| Crystal | Symmetry | System | Theory | Remark | Ordinary weak-field Hall coefficient at 295 K (negative if electron-like) [×10⁻¹⁰ m³/C] |
|---|---|---|---|---|---|
| LuPd2Sn | Fm-3m | r2SCAN structure | PBEsol + Boltzmann transport with a constant relaxation time | the same calculation in r2SCAN missed its lab check on Hall coefficients for a constant mean free path | 3.59 |